With DD-r2SCAN, we obtain for C incorporated on the B sublattice in h-BN (M_tot = 1 μ_B at q = 0, M_tot = 0 μ_B at q = -1) (remark: such barriers missed their lab check, and real ones can be far lower) a classical barrier for electron capture at charge state 0 (configuration-coordinate diagram) of 0.00 eV and a Marcus barrier for electron capture in charge state 0 of 0.02 eV.

Calculations on surface-bound C2H4 on (210)-oriented HfSi (silicon termination, axial lengths b < c < a) with rev-vdW-DF2 yield an adsorption-induced change in zero-point energy of 0.04 eV, a net Bader charge of the adsorbate of -0.14 e, a ΔWF on adsorption, 1.07 nm² per adsorbate of -0.25 eV and an upper end of the adsorbate's harmonic vibrational spectrum of 3145 cm-1.

With rev-vdW-DF2, we obtain for CH3F surface species on a Ni2Al3(10-11) slab with aluminum termination an adsorption-induced change in zero-point energy of 0.03 eV, a net Bader charge of the adsorbate of -0.11 e, a ΔWF on adsorption, 1.21 nm² per adsorbate of -0.65 eV and an upper end of the adsorbate's harmonic vibrational spectrum of 3086 cm-1.

Calculations on an In atom (bonded to 5 O; 2.91 Å from the defect) at an O vacancy (charge 0; the missing O was bonded to 1 In and 3 Zn; nearest metals In at 1.9 Å, Zn at 2.0 Å, Zn at 2.3 Å, Zn at 2.4 Å and In at 2.9 Å) in amorphous In-Zn mixed oxide with a molar In-to-Zn ratio of 1:1 with DFT (r2SCAN) (remark: not checked against measurements; a learned potential made the glass; it may ionize in a larger cell; with the core hole its sign may differ) yield an In 1s binding energy shift in the initial-state approximation, relative to the In mean in the pristine film of -0.08 eV and a defect-induced initial-state shift in the In 1s binding energy of the same atom of 0.05 eV.

Calculations on perovskite SrZrO3 with 1 Bi and 1 K for Sr per 8 formula units (stress-free P1 cell, most stable ordering found, pseudocubic frame with a ≤ b ≤ c, single-domain state at 0 K, strain held fixed) with DFT (PBEsol) (remark: the same calculation in r2SCAN+rVV10 missed its lab check; functionals give different space groups; the cell is polar, so this may be a frozen ferroelectric's response) yield a lowest principal static dielectric constant of 43.3, an intermediate principal static dielectric constant of 43.6 and a largest principal static dielectric constant of 71.0.

Calculations on an N atom (in C2H6N; bonded to 2 C, and to 2 Pd of the surface) of the adsorbed product of the step Ti(NMe2)4 → Ti(NMe2)3* + NMe2* on adsorbate-free Pd(111) (adsorbate coverage of 0.95 per nm²) with PBEsol ΔSCF on r2SCAN+rVV10 geometries (remark: its lab check passed, but had no case like this; the product may have lower forms) yield a N 1s core-level binding energy relative to EF (calibrated against one experimental peak) of 398.12 eV.

With HISS, we obtain for Au on Si's site next to interstitial O in diamond cubic Si (Fd-3m) (net spin 0 μB at charge +1 and 1 μB at charge 0) a configuration-coordinate difference ΔQ between the q = +1 and q = 0 equilibrium geometries of 1.51 amu^½ Å and a largest atom displacement on changing charge state, +1/0 of 0.09 Å.

Calculations on the aqueous oxidation of the Si-P bond of SiH2(OH)-PH2 (a cluster model of phosphorus-doped silicon) by peracetic acid (3 further explicit waters, etchant at 1 mol/L, a second alternative to the lowest path found, multistep oxidation) with r2SCAN-D4/SMD//B3LYP-D4 (remark: this method missed its lab check) yield a Gibbs energy of activation at 25 °C taken as the largest increase from the reactants or any preceding minimum of 66.2 kJ mol⁻¹.

With r2SCAN+rVV10, we obtain for F-substituted, OH-terminated amorphous Al2O3 (rearranged, 0.9 OH nm⁻² replaced) (A = 1.11 nm² per surface cell) (remark: a rebuilt layer, which a real surface needn't reach; one patch of a glass that a learned potential made) a lowest unoccupied state in the upper half of the slab, referenced to the vacuum level of -2.21 eV.

Calculations on antipolar orthorhombic (Pbca) ZrO2 doped with 6.25 cat.% La, charge-compensated by oxygen vacancies on 1.56% of the O sites (εxx = εyy = -1% referred to the polar phase's (001) plane, this phase's own lowest-energy orientation, one SQS realization, Zr30La2O63) with r2SCAN+rVV10 yield an average Bader charge of La of 2.13 e, an average Bader charge of Zr of 2.68 e and an average Bader charge of O of -1.34 e.

Calculations on an adsorbed tungsten cluster of 4 atoms on graphene (lowest-energy structure found, unreacted with the surface) with DFT (PBEsol) (remark: the same calculation in r2SCAN+rVV10 missed its lab check) yield an average adatom–adatom binding energy per atom of the cluster, isolated-adatom reference (positive = attractive) of 3.97 eV, a detachment energy of one atom to an isolated adatom of 5.92 eV, an energy per atom above the bulk-metal reference of 4.15 eV, an average energy per atom needed to remove all atoms of the cluster from the surface to vacuum as free atoms of 4.99 eV and a splitting energy into 2-atom + 2-atom adsorbed clusters of 6.60 eV.

Calculations on a cycloocta-1,5-diene adlayer on Rh(100) (1.16 nm² cell, cod: 1,5-cyclooctadiene) with RPBE//rev-vdW-DF2 (remark: not checked against measurements) yield an average binding energy per adsorbate at 0.9 per nm², with negative meaning bound of -0.30 eV, an average binding energy per adsorbate at 1.7 per nm², with negative meaning bound of -0.19 eV and an average binding energy per adsorbate at 3.4 per nm², with negative meaning bound of 0.20 eV.

With r2SCAN ΔSCF on r2SCAN+rVV10 geometries, we obtain for a surface Ir atom (bonded to 9 Ir, and to Cl of the adsorbate; 1.2 Å below the adsorbate-free surface's top heavy atom; one of 2 alike) beside intact adsorbed InCl3 on Ir(111) with one fcc-bound O atom per four top-layer Ir atoms (2×2 periodicity) (adsorbate coverage of 0.98 per nm²) (remark: its lab check passed, but had no case like this; partly dissociated, with a bond stretched by over 18%) an Ir 4f7/2 core-level binding energy relative to EF (calibrated against one experimental peak) of 60.48 eV, an Ir 4f7/2 chemical shift referenced to the substrate's own Ir 4f7/2 line of -0.33 eV, an Ir 4f7/2 CLS in the initial-state approximation, relative to the substrate peak of -0.40 eV and a relaxation contribution to the Ir 4f7/2 chemical shift with respect to the substrate peak of 0.07 eV.

Calculations on a Ga atom (bonded to 5 O; 3.22 Å from the defect) at an O vacancy holding one H (charge +1; as H on metal; the missing O was bonded to 2 Ga and 1 Zn; nearest metals Ga at 1.7 Å, Zn at 2.0 Å, Ga at 2.5 Å, Ga at 2.8 Å and Ga at 3.2 Å) in amorphous Ga-Zn mixed oxide with a molar Ga-to-Zn ratio of 5:1 with HSE06 on r2SCAN geometries (remark: such values missed their lab check; a learned potential made the glass) yield a ⁷¹Ga quadrupole coupling constant (C_Q) of 10.4 MHz.

With DFT (r2SCAN), we obtain for a Ga atom (bonded to 5 O; 2.72 Å from the defect) at interstitial H (charge +1; as a hydroxyl; nearest metals Ga at 2.2 Å, Zn at 2.4 Å, Ga at 2.7 Å, In at 2.8 Å and In at 2.9 Å) in amorphous oxide with a metal composition of In:Ga:Zn = 1:4:1 (remark: not checked against measurements; a learned potential made the glass; without the cell's charged background, about 0.2 eV higher per unit of positive charge; with the core hole its sign may differ) a Ga 1s binding energy shift in the initial-state approximation, relative to the Ga mean in the pristine film of 0.28 eV and a defect-induced initial-state shift in the Ga 1s binding energy of the same atom of 0.32 eV.

With HSE06 on r2SCAN geometries, we obtain for an O atom (bonded to 4 In; 3.29 Å from the defect) at an O vacancy holding one H (charge +1; as H on metal; the missing O was bonded to 4 In; nearest metals In at 2.2 Å, In at 2.3 Å, In at 2.3 Å, In at 2.6 Å and In at 3.9 Å) in amorphous In2O3 (remark: such values missed their lab check; a learned potential made the glass) a NQCC C_Q for ¹⁷O of 2.37 MHz.

With r2SCAN molecular dynamics, we obtain for a primary Sb recoil in Sb2Te3 (tetradymite, CN = 6 (Te), 140-atom cell, T = 0 K, r2SCAN+rVV10 cell parameters, knock-on direction ≈3° off [000-1] and 49° off the line to a bonded neighbour, straight path missing the Sb atom 4.0 Å ahead by 2.3 Å, E_PKA = 5.76 eV, single trajectory) a final count of defect atoms (interstitials + shifted atoms + antisites) of 1, a number of atoms relocated to another lattice site of their own species of 0.00 and a final displacement of the primary knock-on atom of 2.5 Å.

With RPBE on r2SCAN geometries, we obtain for Pt on N's site in Ta2N (P-31m) (the lowest of the inequivalent sites) (remark: not checked against measurements) a solution energy of Pt relative to bulk Pt and N2 of 6.52 eV.

With optB86b-vdW, we obtain for monolayer boron phosphide on a polar monolayer of α-In2Se3-type Ga2Se3 (2×2 on √3×√3 cells, rotated by 30°, the polar layer strained to fit, as the polar layer's dipole switches from away from boron phosphide to toward it) (remark: not checked against measurements; sensitive to the choice of valence shells) a (E_final − E_initial)/A of 0.85 meV/Å².

Calculations on cleavage on the (10-11) plane of TiB2 (P6/mmm) (AlB2-type structure, cut between atomic planes 1.36 Å apart, with B outermost on both sides) with DFT (r2SCAN) (remark: not checked against measurements) yield a Griffith work of fracture after relaxation in a 1×1 in-plane cell (both fracture surfaces together) of 6.48 J/m^2, a rigid W_sep (both faces together, unrelaxed) of 7.01 J/m^2, a theoretical cohesive strength for rigid-block separation of 56.3 GPa, a displacement jump at peak traction of 0.52 Å and an unrelaxed work of separation per bond broken of 0.79 eV.

Calculations on Al on Ga's site near the interface of pseudomorphic Al0.25Ga0.75N on GaN(0001) (1.6 Å into the GaN from interface 2, the N face, (000-1), of GaN against Al0.25Ga0.75N, at a site bonded to 4 N) with HISS (remark: one site in one model; shallow levels aren't counted) yield a stable charge from the valence band maximum to the conduction band minimum of GaN of 0.00 e.

With hybrid DFT (HSE06), we obtain for a regular Si-Si bond with added H and F near the interface of SiO2 on Si0.75Ge0.25(001) strained to Si (depth in Si0.75Ge0.25 = 1.6 Å, relative to interface 1) (remark: one site in one model; this method missed its lab check) an a_iso (73Ge, atom with the most spin, q = +1) of -90.4 MHz.

Calculations on an In atom (neighbours O at 2.11, 2.15, 2.18, 2.26, 2.27 and 2.51 Å; nearest metal In at 3.16 Å; 5.72 Å from the defect) at an O vacancy holding one H (charge 0; as H on metal; the missing O was bonded to 1 Ga and 2 Zn; nearest metals Zn at 1.8 Å, Ga at 1.9 Å, Zn at 2.0 Å, Zn at 2.7 Å and Zn at 3.3 Å) in amorphous InGaZnO4 with HSE06 on r2SCAN geometries (remark: not checked against measurements; a learned potential made the glass; it may ionize in a larger cell; this method's Ga and In couplings were 30 to 70% too small in two measured radicals; the isotropic part lacks core polarization; this form is never the stable one in HSE06) yield an isotropic hyperfine parameter a for In-115 of 17.6 MHz, a ¹¹⁵In hyperfine interaction along the principal axis of weakest coupling of 17.4 MHz, a ¹¹⁵In hyperfine interaction along the principal axis of second-strongest coupling of 17.4 MHz and a ¹¹⁵In A-tensor principal value (largest by absolute value) of 17.9 MHz.

Calculations on the reaction AlH(CH3)2* → Al(CH3)2* + H* on Al-terminated θ-CuAl2(001) precovered with 2.2 dmap per nm² (1.83 nm² cell, dmap: 1-dimethylamino-2-propoxide) with r2SCAN+rVV10//rev-vdW-DF2 (remark: the same calculation in rev-vdW-DF2 missed its lab check on clean surfaces' barriers; the surface itself rearranges) yield an Ea,rev (from separately adsorbed products) of 0.39 eV and a saddle-point energy with respect to the gaseous reactant of -0.92 eV.

With transition-state theory on RPBE//r2SCAN+rVV10, we obtain for the etch step *GaCl2 + HCl(g) → *GaCl2-Cl + H (on 1 P), where Cl is shared with Ga (HCl splitting its H-Cl bond; once the site has reacted with 2 HCl) on unpassivated GaP(110) surface (A = 1.25 nm² per surface cell) (remark: not checked against measurements) a log10 of the pseudo-first-order rate constant in s⁻¹ per free site, from the gas at 1 Torr and 25 °C of -1.5, a log10 of the pseudo-first-order rate constant in s⁻¹ per free site, from the gas at 1 Torr and 250 °C of 0.2, a log10 of the pseudo-first-order rate constant in s⁻¹ per free site, from the gas at 1 Torr and 600 °C of 1.3, a log10(k/s⁻¹) from an intermediate at 25 °C of -6.2, a log10(k/s⁻¹) from an intermediate at 250 °C of 2.0 and a log10(k/s⁻¹) from an intermediate at 600 °C of 6.3.

With r2SCAN on HSE06 geometries, we obtain for a defect pair of La incorporated on the Hf sublattice and H at an interstitial site in zircon-type HfSiO4 (charge -1, spin 1/2, about C1 symmetry, nucleus: O with 1 Si at 1.64 Å and 2 Hf at 2.12 to 2.20 Å, 2.14 Å from the atom with the most spin) (remark: this charge is never the stable one) a quadrupolar coupling constant χ of oxygen-17 of 2.61 MHz and a net unpaired spin inside the atomic Voronoi polyhedron of 0.045 electrons.

With r2SCAN-D4/SMD//B3LYP-D4, we obtain for aqueous-phase scission of the germanium–silicon bond in GeH(SiH3)2-SiH3 (a molecular model for SiGe) by the NH2O⁻ ion (microsolvated by 3 extra waters, 1 mol/L etchant, direct reaction without forming an adduct, not the most favorable path found) (remark: this method missed its lab check; ωB97M-V's barriers for Ge and SiGe are far above those from measured etch rates) a Gibbs energy of activation at 25 °C taken as the largest increase from the reactants or any preceding minimum of 136.4 kJ mol⁻¹.

Calculations on [Fe(C6H9N3O2)(OH)(H2O)3]²⁺(aq) (octahedral, sextet, ligand bound by 1 carboxyl O and 1 ring N, protonated at amine N and ring N; ligand, in any protonation state: L-histidinate) with ωB97M-V/SMD//B3LYP-D4 with no outer waters yield a Fe–ligand Wiberg bond order (carboxyl O donor) of 0.24, a Wiberg index of the bond between iron and the ligand's endocyclic nitrogen of 0.28, a bond order between iron and coordinated OH⁻ from Wiberg analysis of 0.65, a minimum Fe–water Wiberg bond order of 0.18 and a max. WBI(Fe–OH2) of 0.20.

Calculations on a Ga atom (bonded to 4 O at 1.81 to 1.89 Å; 1.8 Å from the defect's centre; 4.4 Å into the amorphous InGaZnO4 from the interface) at a Ga vacancy with added 3 H (charge 0; 3.0 Å into the amorphous InGaZnO4 from the interface) in a stack of amorphous InGaZnO4 capped with amorphous SiO2 with r2SCAN ΔSCF on HSE06 geometries (remark: atoms' shifts narrowly missed their lab check; one small model of the interface; includes a wider rearrangement of the stack; an unsure alignment; atoms move off their sites) yield a Ga 2p core-level shift relative to the same atom in the defect-free structure of 0.38 eV.

With ωB97M-V//r2SCAN+rVV10, we obtain for O2 adsorbed on Ge(100)-(2×1), with one SH and one H on each dimer, and every SH on the same side of the row (coverage 0.78 per nm², intact) (remark: not checked against measurements; at best metastable, as a reacted form is lower in r2SCAN+rVV10) an E_slab+ads − E_slab − E_ads,free of -0.10 eV.

With r2SCAN ΔSCF on HSE06 geometries, we obtain for an O atom (bonded to 1 C at 1.30 Å and 1 In at 2.22 Å with an angle of 110°; bonded to the added C; 1.4 Å into the amorphous In3GaZn2O8 from the interface) at C on O's site with added H (charge +7; 0.6 Å into the amorphous In3GaZn2O8 from the interface) in a stack of amorphous In3GaZn2O8 capped with amorphous Al2O3 (remark: atoms' shifts narrowly missed their lab check; one small model of the interface; includes a wider rearrangement of the stack; an unsure alignment; atoms move off their sites) an EB − ⟨EB⟩ for O 1s (average taken inside the amorphous In3GaZn2O8 without the defect) of 2.59 eV.

With DD-PBE0 on HSE06 geometries, we obtain for a defect pair of P incorporated on the Si sublattice and Ti incorporated on the Si sublattice in β-Si3N4 (0 charge state, S = 1/2, symmetry close to C1) a total net spin on nitrogen atoms of 0.10 electrons, a total net spin on phosphorus atoms of 0.01 electrons, a total net spin on silicon atoms of 0.06 electrons and a total net spin on titanium atoms of 0.83 electrons.